Simulation summary

According to LAK on r2SCAN geometries, an O atom (bonded to 4 Zn; 2.89 Å from the defect) at an O vacancy with one H 3.6 Å away (charge -1; as H on metal; the missing O was bonded to 4 Zn; the metals nearest to the vacant site are Zn at 1.6 Å, In at 1.6 Å, Zn at 1.9 Å, Zn at 3.3 Å and Zn at 3.5 Å) in In-Ga-Zn oxide (amorphous, 1:3:6 metal atomic ratio) (remark: such values missed their lab check; a learned potential made the glass; metals trap two of the electrons, and in HSE06 such forms are almost never as stable as charge +1) has a quadrupole coupling C_Q of ¹⁷O of 2.05 MHz.
At the r2SCAN level, an O atom (bonded to 2 Ga and 1 Zn; 3.08 Å from the defect) at an O vacancy (charge 0; the missing O was bonded to 3 Ga; nearest metals Ga at 1.4 Å, Ga at 1.9 Å, Ga at 2.7 Å, Zn at 3.2 Å and Ga at 3.5 Å) in non-crystalline Ga-Zn oxide of metal composition Ga:Zn = 2:1 (remark: such values missed their lab check; a learned potential made the glass) shows a quadrupole coupling C_Q of ¹⁷O of 5.08 MHz and a field-gradient asymmetry η of 0.41.
At the LAK on r2SCAN geometries level, an O atom (bonded to 1 In, 1 Ga and 2 Zn; 2.91 Å from the defect) at an O vacancy holding one H (charge -1; as H on metal; the missing O was bonded to 1 In, 1 Ga and 2 Zn; nearest metals In at 1.7 Å, Zn at 2.1 Å, Zn at 2.2 Å, Ga at 2.6 Å and Ga at 3.5 Å) in amorphous In-Ga-Zn oxide (In:Ga:Zn = 1:1:2) (remark: such values missed their lab check; a learned potential made the glass; metals trap two of the electrons, and in HSE06 such forms are almost never as stable as charge +1) shows a quadrupole coupling C_Q of ¹⁷O of 4.01 MHz.
According to LAK on r2SCAN geometries, an O atom (bonded to 4 In; 2.48 Å from the defect) at an O vacancy holding one H (charge -1; as H on metal; the missing O was bonded to 3 In; nearest metals In at 1.7 Å, In at 1.9 Å, In at 2.2 Å, In at 3.3 Å and In at 3.7 Å) in amorphous In2O3 (remark: such values missed their lab check; a learned potential made the glass; the structure isn't a minimum in HSE06; it may ionize in a larger cell; metals trap two of the electrons, and in HSE06 such forms are almost never as stable as charge +1) has a quadrupole coupling C_Q of ¹⁷O of 0.79 MHz.
According to HSE06 on r2SCAN geometries, an O atom (bonded to 4 In; 2.77 Å from the defect) at an O vacancy holding one H (charge +1; as H on metal; the missing O was bonded to 3 In and 1 Ga; nearest metals In at 2.0 Å, In at 2.1 Å, Ga at 2.1 Å, In at 2.7 Å and Ga at 3.7 Å) in amorphous In-Ga oxide (In:Ga = 3:1) (remark: such values missed their lab check; a learned potential made the glass) has a quadrupole coupling C_Q of ¹⁷O of -2.91 MHz.
At the r2SCAN level, an O atom (bonded to 3 In and 1 Zn; 3.72 Å from the defect) at interstitial H (charge +1; as a hydroxyl; nearest metals Ga at 2.5 Å, In at 2.6 Å, In at 2.6 Å, In at 2.9 Å and In at 3.1 Å) in In-Ga-Zn oxide (amorphous, 5:1:3 metal atomic ratio) (remark: such values missed their lab check; a learned potential made the glass) shows a quadrupole coupling C_Q of ¹⁷O of 1.74 MHz and a field-gradient asymmetry η of 0.88.
According to LAK on r2SCAN geometries, an O atom (bonded to 3 In; 2.64 Å from the defect) at interstitial H (charge -1; as H on metal; nearest metals Zn at 1.6 Å, In at 1.9 Å, In at 2.8 Å, Ga at 3.1 Å and In at 3.4 Å) in In-Ga-Zn oxide (amorphous, 3:2:1 metal atomic ratio) (remark: such values missed their lab check; a learned potential made the glass; usually not the lowest form at this charge; includes a lasting rearrangement of the glass) has a quadrupole coupling C_Q of ¹⁷O of 5.08 MHz.
According to HSE06 on r2SCAN geometries, an O atom (bonded to 3 In and 1 Zn; 2.77 Å from the defect) at an O vacancy holding two H (charge +2; as one H on metal and a hydroxyl; the missing O was bonded to 3 In and 1 Zn; nearest metals In at 2.1 Å, In at 2.3 Å, Zn at 2.3 Å, In at 2.6 Å and Ga at 3.3 Å) in In-Ga-Zn oxide (amorphous, 4:1:1 metal atomic ratio) (remark: such values missed their lab check; a learned potential made the glass) has a quadrupole coupling C_Q of ¹⁷O of 2.42 MHz.
According to r2SCAN, an O atom (bonded to 1 Ga and 3 Zn; 3.63 Å from the defect) at interstitial H (charge +1; as a hydroxyl; nearest metals Ga at 2.4 Å, Zn at 2.4 Å, Ga at 2.7 Å, Ga at 2.7 Å and Zn at 2.9 Å) in non-crystalline Ga-Zn oxide of metal composition Ga:Zn = 1:1 (remark: such values missed their lab check; a learned potential made the glass; includes a lasting rearrangement of the glass) has a quadrupole coupling C_Q of ¹⁷O of 3.13 MHz and a field-gradient asymmetry η of 0.32.
At the r2SCAN level, an O atom (bonded to 1 In, 1 Ga and 1 Zn; 1.85 Å from the defect) at interstitial H (charge -1; as a hydroxyl; nearest metals Ga at 2.4 Å, Ga at 2.8 Å, Zn at 2.8 Å, In at 2.9 Å and In at 3.1 Å) in amorphous In-Ga-Zn oxide (In:Ga:Zn = 2:3:1) (remark: such values missed their lab check; a learned potential made the glass; it may ionize in a larger cell; metals trap two of the electrons, and in HSE06 such forms are almost never as stable as charge +1; includes a lasting rearrangement of the glass) shows a quadrupole coupling C_Q of ¹⁷O of 3.06 MHz and a field-gradient asymmetry η of 0.55.
At the r2SCAN with semicore states level, an O atom (bonded to 2 Ga at 1.79 to 1.82 Å) in amorphous Ga2O3 (non-defective cell, melt-quench realization 6) (remark: such values missed their lab check; a learned potential made the glass; the sign means little, as η is near 1) shows a quadrupole coupling C_Q of ¹⁷O of -4.66 MHz.
At the LAK on r2SCAN geometries level, an O atom (bonded to 4 In and 1 Ga; 2.86 Å from the defect) at an O vacancy holding one H (charge +1; as H on metal; the missing O was bonded to 4 In; nearest metals In at 2.0 Å, In at 2.2 Å, In at 2.3 Å, In at 2.6 Å and In at 3.6 Å) in non-crystalline In-Ga oxide of metal composition In:Ga = 2:1 (remark: such values missed their lab check; a learned potential made the glass; the sign means little, as η is near 1) shows a quadrupole coupling C_Q of ¹⁷O of -0.70 MHz.
According to LAK on r2SCAN geometries, an O atom (bonded to 4 In at 2.12 to 2.21 Å) in amorphous In-Ga-Zn oxide (In:Ga:Zn = 10:1:1) (defect-free, quenched sample 6) (remark: such values missed their lab check; a learned potential made the glass) has a quadrupole coupling C_Q of ¹⁷O of 2.04 MHz.
At the HSE06 on r2SCAN geometries level, an O atom (bonded to 3 Ga; 1.97 Å from the defect) at an O vacancy (charge +2; the missing O was bonded to 3 Ga; nearest metals Ga at 1.8 Å, Ga at 2.0 Å, Ga at 2.3 Å, Ga at 2.5 Å and Ga at 3.2 Å) in non-crystalline In-Ga oxide of metal composition In:Ga = 1:5 (remark: such values missed their lab check; a learned potential made the glass; includes a lasting rearrangement of the glass) shows a quadrupole coupling C_Q of ¹⁷O of -4.28 MHz.
According to LAK on r2SCAN geometries, an O atom (bonded to 4 In; to 3 In, 1 Ga and 1 Zn without the defect; 1.73 Å from the defect) at an O vacancy (charge +2; the missing O was bonded to 4 In; nearest metals In at 2.2 Å, In at 2.4 Å, In at 2.5 Å, In at 2.8 Å and Zn at 3.3 Å) in In-Ga-Zn oxide (amorphous, 3:1:1 metal atomic ratio) (remark: such values missed their lab check; a learned potential made the glass; includes a lasting rearrangement of the glass; the sign means little, as η is near 1) has a quadrupole coupling C_Q of ¹⁷O of -1.08 MHz.
According to HSE06 on r2SCAN geometries, an O atom (neighbours Zn at 1.90 Å (which has 5 O), Zn at 2.00 Å (4 O), In at 2.13 Å (5 O); 2.42 Å from the defect) at an O vacancy with one H 2.4 Å away (charge -1; as H on metal; the missing O was bonded to 2 Ga and 1 Zn; the metals nearest to the vacant site are Zn at 1.4 Å, Ga at 1.4 Å, Ga at 2.0 Å, Zn at 3.4 Å and Zn at 3.7 Å) in a-InGaZnO4 obtained at a quenching rate of 3 K ps⁻¹ (remark: such values missed their lab check; a learned potential made the glass; it may ionize in a larger cell; metals trap two of the electrons, and in HSE06 such forms are almost never as stable as charge +1) has a quadrupole coupling C_Q of ¹⁷O of -2.55 MHz and a field-gradient asymmetry η of 0.24.
According to r2SCAN, an O atom (bonded to 3 In and 1 Zn; 3.80 Å from the defect) at an O vacancy with one H 3.6 Å away (charge -1; as H on metal; the missing O was bonded to 3 In and 1 Ga; the metals nearest to the vacant site are Zn at 1.5 Å, Ga at 1.6 Å, In at 2.5 Å, Zn at 2.8 Å and Zn at 3.5 Å) in In-Ga-Zn oxide (amorphous, 3:1:2 metal atomic ratio) (remark: such values missed their lab check; a learned potential made the glass; it may ionize in a larger cell; metals trap two of the electrons, and in HSE06 such forms are almost never as stable as charge +1) has a quadrupole coupling C_Q of ¹⁷O of 1.04 MHz and a field-gradient asymmetry η of 0.86.
According to r2SCAN, an O atom (bonded to 2 Ga and 1 Zn; 3.01 Å from the defect) at interstitial H (charge -1; as H on metal; nearest metals Zn at 1.6 Å, Zn at 1.8 Å, Ga at 3.2 Å, Ga at 3.4 Å and Zn at 3.5 Å) in amorphous Ga-Zn oxide (Ga:Zn = 1:2) (remark: such values missed their lab check; a learned potential made the glass; usually not the lowest form at this charge; includes a lasting rearrangement of the glass) has a quadrupole coupling C_Q of ¹⁷O of 4.96 MHz and a field-gradient asymmetry η of 0.82.
According to HSE06 on r2SCAN geometries, an O atom (bonded to 1 In and 3 Zn; 2.97 Å from the defect) at an O vacancy holding two H (charge +2; as one H on metal and a hydroxyl; the missing O was bonded to 4 Zn; nearest metals Zn at 1.7 Å, Zn at 2.0 Å, Zn at 2.2 Å, Zn at 2.6 Å and In at 3.1 Å) in amorphous In-Zn oxide (In:Zn = 1:5) (remark: such values missed their lab check; a learned potential made the glass; includes a lasting rearrangement of the glass) has a quadrupole coupling C_Q of ¹⁷O of -1.75 MHz.
According to r2SCAN, an O atom (bonded to 4 In; 3.20 Å from the defect) at an O vacancy holding two H (charge +2; as one H on metal and a hydroxyl; the missing O was bonded to 2 In and 1 Zn; nearest metals Zn at 1.9 Å, In at 2.3 Å, In at 2.5 Å, Zn at 2.7 Å and In at 3.4 Å) in non-crystalline In-Zn oxide of metal composition In:Zn = 5:1 (remark: such values missed their lab check; a learned potential made the glass) has a quadrupole coupling C_Q of ¹⁷O of 2.36 MHz and a field-gradient asymmetry η of 0.61.
At the LAK on r2SCAN geometries level, an O atom (bonded to 3 In and 1 Zn at 2.04 to 2.36 Å) in amorphous In-Zn oxide (In:Zn = 2:1) (defect-free, quenched sample 8) (remark: such values missed their lab check; a learned potential made the glass) shows a quadrupole coupling C_Q of ¹⁷O of 2.84 MHz.
According to LAK on r2SCAN geometries, an O atom (bonded to 2 Ga and 1 Zn; 2.60 Å from the defect) at an O vacancy holding one H (charge -1; as H on metal; the missing O was bonded to 1 In and 2 Ga; nearest metals Ga at 1.8 Å, Ga at 2.0 Å, In at 2.5 Å, Zn at 3.3 Å and Ga at 3.4 Å) in In-Ga-Zn oxide (amorphous, 1:4:1 metal atomic ratio) (remark: such values missed their lab check; a learned potential made the glass; it may ionize in a larger cell; metals trap two of the electrons, and in HSE06 such forms are almost never as stable as charge +1) has a quadrupole coupling C_Q of ¹⁷O of 5.03 MHz.
At the r2SCAN level, an O atom (bonded to 1 In and 3 Zn; 3.68 Å from the defect) at an O vacancy holding one H (charge +1; as H on metal; the missing O was bonded to 1 In and 2 Zn; nearest metals Zn at 1.8 Å, In at 2.1 Å, Zn at 2.4 Å, Zn at 3.4 Å and Zn at 3.5 Å) in non-crystalline In-Zn oxide of metal composition In:Zn = 1:1 (remark: such values missed their lab check; a learned potential made the glass; the structure isn't a minimum in HSE06) shows a quadrupole coupling C_Q of ¹⁷O of 3.22 MHz and a field-gradient asymmetry η of 0.57.
According to HSE06 on r2SCAN geometries, an O atom (neighbours Ga at 1.86 Å (which has 4 O), Ga at 1.92 Å (4 O), In at 2.12 Å (5 O); 2.67 Å from the defect) at an O vacancy holding one H (charge +1; as H on metal; the missing O was bonded to 2 In, 1 Ga and 1 Zn; nearest metals In at 2.0 Å, Zn at 2.1 Å, In at 2.4 Å, Ga at 3.0 Å and Ga at 3.3 Å) in amorphous In-Ga-Zn oxide (In:Ga:Zn = 1:3:2) (remark: such values missed their lab check; a learned potential made the glass) has a quadrupole coupling C_Q of ¹⁷O of 4.49 MHz and a field-gradient asymmetry η of 0.27.